Simulation summary

Compound & Symmetry & System & Theory & Remark & Result \\
\hline
β-Si3N4 & P63/m & N on Si's site, charge -1 & r2SCAN meta-GGA & such values missed their lab check & initial-state chemical shift of the nitrogen 1s binding energy for one atom 3.2 Å from the centre of the defect, referenced to the perfect lattice -0.27 eV; initial-state chemical shift of the nitrogen 1s binding energy for one atom 3.6 Å from the centre of the defect, referenced to the perfect lattice -0.86 eV \\
wurtzite GaN & P63mc & B on Ga's site next to interstitial Ga, charge +1 & r2SCAN meta-GGA & such values missed their lab check & initial-state chemical shift of the nitrogen 1s binding energy for one atom 1.3 Å from the centre of the defect, referenced to the perfect lattice 1.07 eV; average change in nitrogen 1s binding energy from its perfect-crystal value for 3 atoms 3.0 Å from the defect center (initial-state approximation) 0.37 eV; initial-state chemical shift of the nitrogen 1s binding energy for one atom 3.1 Å from the centre of the defect, referenced to the perfect lattice 0.62 eV; average change in nitrogen 1s binding energy from its perfect-crystal value for 4 atoms 3.2 Å from the defect center (initial-state approximation) 0.58 eV \\